[harmonic transition-state theory on RPBE//rev-vdW-DF2] surface reaction SiF2I_ads → SiF2_ads + I_ads on tetragonal MoSi2(110) terminated by both Mo and Si atoms (remark: no saddle, and the path may rise further): log10 kf(200 °C) in s⁻¹ = 12.0, log10 kf(300 °C) in s⁻¹ = 12.1, log10 kf(400 °C) in s⁻¹ = 12.1, log10 of the backward rate constant in site⁻¹ s⁻¹ at 300 °C and unit coverages = 12.5
[harmonic transition-state theory on r²SCAN+rVV10//rev-vdW-DF2] the reaction Al(C2H5)(EtCp)* → Al(C2H5)* + (EtCp)* on Al-terminated Ni2Al3(10-11) (remark: the same calculation in rev-vdW-DF2 missed its lab check on barriers; an adsorbate's ring lies on the surface, and has nearly left its metal; the saddle has no imaginary mode on a rigid slab; the barrier may be too low, as DFT didn't follow the whole path): log10 kf(200 °C) in s⁻¹ = 11.9, log10 kf(300 °C) in s⁻¹ = 12.0, log10 kf(400 °C) in s⁻¹ = 12.1
[harmonic transition-state theory on rev-vdW-DF2] reaction TiCpCl3* + SiI3* → TiCpCl2* + SiClI3* on Si/Ti-terminated Ti5Si3(0001) (remark: this method missed its lab check on barriers; the program warned about an electronic state; the path may rise further; a much lower path may exist; only an estimate, as no saddle converged; further bonds break past the saddle): log10 of the forward rate constant in s⁻¹ at 200 °C, per site at unit coverages = -7.4, log10 of the forward rate constant in s⁻¹ at 300 °C, per site at unit coverages = -3.9, log10 of the forward rate constant in s⁻¹ at 400 °C, per site at unit coverages = -1.4
[harmonic transition-state theory on rev-vdW-DF2] the reaction CH3CH2I* → C2H5* + I* on Ru(0001) precovered with 0.6 cymene per nm², 1.59 nm² cell, cymene: p-cymene (remark: this method missed its lab check on clean surfaces' barriers): log10 kf(200 °C) in s⁻¹ = 9.1, log10 kf(300 °C) in s⁻¹ = 9.7, log10 kf(400 °C) in s⁻¹ = 10.2, log10 of the backward rate constant in site⁻¹ s⁻¹ at 300 °C and unit coverages = -3.5
[harmonic transition-state theory on RPBE//rev-vdW-DF2] elementary step (CH3)2NNH2* → N(CH3)2* + NH2* over Rh(111) in the presence of 3.0 preadsorbed PF3 species per nm², cell cross-section 1.01 nm^2 (remark: the layer rearranges into a higher form than its reference, and a lower one may exist; may be too fast, as any rise to the separated fragments isn't counted): log10 kf(200 °C) in s⁻¹ = 6.6, log10 kf(300 °C) in s⁻¹ = 7.9, log10 kf(400 °C) in s⁻¹ = 8.9
[harmonic transition-state theory on r²SCAN+rVV10//rev-vdW-DF2] the reaction Al(Me-amd)(CH3)* → Al(CH3)* + Me-amd* on Al/Cu-terminated η2-CuAl(001) (axes b < c < a), Me-amd: N,N'-dimethylacetamidinate (remark: the same calculation in rev-vdW-DF2 missed its lab check on barriers; the saddle has no imaginary mode on a rigid slab): log10 kf(200 °C) in s⁻¹ = 1.6, log10 kf(300 °C) in s⁻¹ = 3.7, log10 kf(400 °C) in s⁻¹ = 5.2, log10 of the backward rate constant in site⁻¹ s⁻¹ at 300 °C and unit coverages = 7.8
[harmonic transition-state theory on optB88-vdW//rev-vdW-DF2] step in which adsorbed CH2CHCCCHCHC and adsorbed O react to give adsorbed CHCHCCCHCHC and adsorbed OH on Ir(100) (remark: the same calculation in rev-vdW-DF2 missed its lab check on barriers): log10 of the forward rate constant in s⁻¹ at 200 °C, per site at unit coverages = 1.7, log10 of the forward rate constant in s⁻¹ at 300 °C, per site at unit coverages = 3.6, log10 of the forward rate constant in s⁻¹ at 400 °C, per site at unit coverages = 5.0, log10 of the backward rate constant in site⁻¹ s⁻¹ at 300 °C and unit coverages = 1.4
[harmonic transition-state theory on rev-vdW-DF2] bond-breaking step CH3OH* → CH3O* + H* on iodine-precovered molybdenum (321), 6.3 I nm⁻², cell cross-section 1.11 nm^2 (remark: this method missed its lab check on clean surfaces' barriers; the layer rearranges into a higher form than its reference, and a lower one may exist): log10 kf(200 °C) in s⁻¹ = 9.8, log10 kf(300 °C) in s⁻¹ = 10.2, log10 kf(400 °C) in s⁻¹ = 10.5, log10 of the backward rate constant in site⁻¹ s⁻¹ at 300 °C and unit coverages = -0.7
[harmonic transition-state theory on RPBE//rev-vdW-DF2] decomposition of adsorbed SiBr2Cl2 to adsorbed SiBr2Cl and adsorbed Cl on silicon-terminated HfSi(210) (indexed with b < c < a) (remark: the saddle is mainly another motion than the bond's breaking; the reactant is unbound in this method, so this means little): log10 kf(200 °C) in s⁻¹ = 8.5, log10 kf(300 °C) in s⁻¹ = 9.2, log10 kf(400 °C) in s⁻¹ = 9.7
[harmonic transition-state theory on optB88-vdW//rev-vdW-DF2] C–SiI bond scission in cyclo[CH(SiI)CHCHCHCH]* giving (Cp)* + SiI* on Si/Ti-terminated C54-TiSi2(131) (lattice axes a < b < c) (remark: the same calculation in rev-vdW-DF2 missed its lab check on barriers): log10 kf(200 °C) in s⁻¹ = 5.7, log10 kf(300 °C) in s⁻¹ = 7.1, log10 kf(400 °C) in s⁻¹ = 8.1, log10 of the backward rate constant in site⁻¹ s⁻¹ at 300 °C and unit coverages = -5.5
[harmonic transition-state theory on RPBE//rev-vdW-DF2] CH3* → CH2* + H* on Al/Cu-terminated θ-CuAl2(101): log10 kf(200 °C) in s⁻¹ = -2.1, log10 kf(300 °C) in s⁻¹ = 0.4, log10 kf(400 °C) in s⁻¹ = 2.2, log10 of the backward rate constant in site⁻¹ s⁻¹ at 300 °C and unit coverages = 6.7
[harmonic transition-state theory on RPBE//rev-vdW-DF2] the reaction AlCpI* → AlI* + (Cp)* on Al/Co-terminated CoAl(110) (remark: an adsorbate's ring lies on the surface, and has nearly left its metal; may include the slab's own magnetism; the program warned about an electronic state): log10 kf(200 °C) in s⁻¹ = 9.2, log10 kf(300 °C) in s⁻¹ = 10.0, log10 kf(400 °C) in s⁻¹ = 10.5